First-principles data

| Crystal | Symmetry | Case | Method | Result | observed |
|---|---|---|---|---|---|
| triclinic Al1 Sr3 Zn3 | P-1, #2 | - | r2SCAN meta-GGA | unit cell dimension a 4.687 Å; length of lattice vector b 6.195 Å; unit-cell edge length c 14.90 Å | - |
| trigonal Bi3 S1 Te2 | P-3m1, #164 | Cl-for-Te substitution (6-fold site), 1 of 12 replaced | r2SCAN+D3(BJ) | unit cell dimension a 4.334 Å; unit-cell edge length c 23.69 Å; average distance from the impurity site to the 6 nearest atoms 3.248 Å; relative change in mean atomic volume 0.064 % | - |
| ZnS | P3m1 | Hf substituting for Zn (site 2 of 8), 1 in 24 | r2SCAN meta-GGA | unit cell dimension a 3.828 Å; unit-cell edge length c 25.02 Å; average distance from the impurity site to the 4 nearest atoms 2.483 Å; relative change in mean atomic volume 1.345 % | - |
| tetragonal Mo3 Ta2 Ti1 | P4/mmm, #123 | - | r2SCAN meta-GGA | unit cell dimension a 3.204 Å; unit-cell edge length c 9.587 Å; mass per unit volume 11.77 g cm⁻³; average nearest-neighbor distance 2.769 Å; closest atom–atom distance 2.761 Å | - |
| TiW | R3 | V substituting for Ti (12-fold site), 1 in 16 | r2SCAN meta-GGA | unit cell dimension a 7.148 Å; unit-cell edge length c 8.775 Å; average distance from the impurity site to the 12 nearest atoms 2.793 Å; relative change in mean atomic volume -0.529 % | - |
| rhombohedral UO2F2 (uranyl fluoride) | R-3m, #166 | - | rVV10 | unit cell dimension a 4.259 Å; unit-cell edge length c 14.87 Å | a = 4.21, c = 15.72 Å |
| cubic Hf6 Pt1 Sn1 | Pm-3, #200 | Fe-for-Pt substitution, 1 of 4 replaced | r2SCAN meta-GGA | unit cell dimension a 5.477 Å; average distance from the impurity site to the 12 nearest atoms 3.044 Å; relative change in mean atomic volume 0.310 % | - |
| CdHg3Te4 | Pmn21 | Ag substituting for Hg (site 2 of 2), 1 in 12 | r2SCAN meta-GGA | unit cell dimension a 9.226 Å; length of lattice vector b 7.991 Å; unit-cell edge length c 7.622 Å; average distance from the impurity site to the 4 nearest atoms 2.771 Å; relative change in mean atomic volume -1.045 % | - |
| monoclinic ordered In0.75Ga0.25P | Pm, #6 | As-for-P substitution (site 3 of 4), 1 of 16 replaced | r2SCAN meta-GGA | unit cell dimension a 6.736 Å; length of lattice vector b 4.088 Å; unit-cell edge length c 7.107 Å; average distance from the impurity site to the 4 nearest atoms 2.594 Å; relative change in mean atomic volume 0.635 % | - |
| trigonal Cu8 In3 Mg1 | P3m1, #156 | Si-for-In substitution (next to 12 Cu, 3 In and 1 Mg), 1 of 9 replaced | r2SCAN meta-GGA | unit cell dimension a 5.018 Å; unit-cell edge length c 7.837 Å; average distance from the impurity site to the 16 nearest atoms 2.901 Å; relative change in mean atomic volume -1.104 % | - |
| HfCl2Br2 | P2/c | Te substituting for Br, 1 in 12 | r2SCAN+D3(BJ) | unit cell dimension a 6.342 Å; length of lattice vector b 8.098 Å; unit-cell edge length c 6.195 Å; mean shortest interatomic distance from the doping site 2.712 Å; relative change in mean atomic volume 1.690 % | - |
| double perovskite strontium aluminum niobate | - | In-for-Al substitution, 1 of 4 replaced | r2SCAN meta-GGA | unit cell dimension a 7.880 Å; average distance from the impurity site to the 6 nearest atoms 2.077 Å; relative change in mean atomic volume 3.595 % | - |
| 1T-titanium diselenide | - | - | r2SCAN+D3(BJ) | unit cell dimension a 3.534 Å; unit-cell edge length c 6.041 Å | a = 3.53 Å (hexagonal) |
| trigonal As2 Ba1 O8 Zr1 | P-3, #147 | Ti-for-As substitution, 1 of 6 replaced | r2SCAN meta-GGA | unit cell dimension a 5.404 Å; unit-cell edge length c 7.567 Å; average distance from the impurity site to the 4 nearest atoms 1.806 Å; relative change in mean atomic volume 1.697 % | - |
| BaCrS2 | P4/nmm | Y substituting for Ba, 1 in 8 | r2SCAN meta-GGA | unit cell dimension a 4.597 Å; unit-cell edge length c 9.098 Å; average distance from the impurity site to the 14 nearest atoms 3.662 Å; relative change in mean atomic volume -0.978 % | - |
| ZrTaCSn | P-3m1 | N substituting for C (next to 6 Zr), 1 in 8 | r2SCAN meta-GGA | unit cell dimension a 3.311 Å; unit-cell edge length c 14.11 Å; average distance from the impurity site to the 6 nearest atoms 2.290 Å; relative change in mean atomic volume -0.598 % | - |